First-principles data

We ran DFT (PBEsol) on random vacancies on the Al sublattice of Al3 Zr1 (space group #221) (5.8 defects per 100 lattice sites, i.e. 8% of the Al sublattice) and found that its theoretical density is 4.13 g cm⁻³ and its (V − V_perfect)/V_perfect at equal number of lattice sites (uncertainty ≥ 0.5 pp) is -1.3 %.
We ran B3LYP-D4/C-PCM on the intermediate in the aqueous cleavage of the Ga-N bond of Ga(OH)2(H2O)-NHGa(OH)2(H2O) (a cluster model of GaN) by H3PO4 (3 further explicit waters, etchant at 1 mol/L, a path on which the metal first binds the new group; at this point: with the bond whole and a new group other than water on the metal) and found that its Ga-N bond distance (bond to the leaving group) is 1.970 angstrom.
We ran r2SCAN meta-GGA on an In atom (with a share of the trapped electrons; neighbours O at 2.21, 2.22, 2.22 and 2.29 Å; nearest metal Zn at 3.04 Å; 1.96 Å from the defect) at an O vacancy (charge 0; the missing O was bonded to 3 In; nearest metals In at 2.0 Å, In at 2.1 Å, In at 2.3 Å, In at 2.9 Å and Zn at 3.2 Å) in a-InGaZnO (In:Ga:Zn = 10:1:1) (remark: such values missed their lab check, which had only other elements; a learned potential made the glass; it may ionize in a larger cell) and found that its indium-115 quadrupolar coupling C_Q is 165 MHz and its EFG asymmetry parameter η is 0.72.
We ran r²SCAN+rVV10 on the band of the N-H stretch of weakly hydrogen-bonded NH bonded to two Si (one mode per cell) at the reacting site after the step N-H* + SiMe3(NMe2) → N-SiMe3* + HNMe2 on α-cristobalite SiO₂(101) surface with 4.9 NH₂/nm² (computational cell 1.6 nm² in area) (remark: such values missed their lab check in r2SCAN+rVV10; one of several forms of this termination; the product may have lower forms) and found that its harmonic normal-mode frequency is 3402 cm-1 and its harmonic wavenumber ν̃ of the deuterated analogue (D instead of H) is 2487 cm-1.